1. unsupported 5-cation-layer Hf<sub>0.5</sub>Zr<sub>0.5</sub>O<sub>2</sub> (111) slab cleaved from the monoclinic P21/c phase, alternately stacked Hf and Zr planes, 1 × (3 O removed, 2 N put in their place) per side per 49 Å² cell: r²SCAN+rVV10 (remark: not checked against measurements) Δd_1,2/d<sub>bulk</sub> (cation layers counted from the higher-vacuum-level face) -1.0 %, Δd_2,3/d<sub>bulk</sub> (cation layers counted from the higher-vacuum-level face) 0.0 %, Δd_3,4/d<sub>bulk</sub> (cation layers counted from the higher-vacuum-level face) 0.2 %, Δd_4,5/d<sub>bulk</sub> (cation layers counted from the higher-vacuum-level face) -2.5 %
2. a free-standing (101) film of 5 cation layers cut from tetragonal (P42/nmc) ZrO2, indexed on a 3.6 × 3.6 × 5.2 Å cell, with 4 × (O added as a peroxide) on each face per 45 Å² cell: r²SCAN+rVV10 (remark: not checked against measurements) Δd_1,2/d<sub>bulk</sub> (cation layers counted from the higher-vacuum-level face) 3.6 %, Δd_2,3/d<sub>bulk</sub> (cation layers counted from the higher-vacuum-level face) 0.6 %, Δd_3,4/d<sub>bulk</sub> (cation layers counted from the higher-vacuum-level face) 1.5 %, Δd_4,5/d<sub>bulk</sub> (cation layers counted from the higher-vacuum-level face) 5.8 %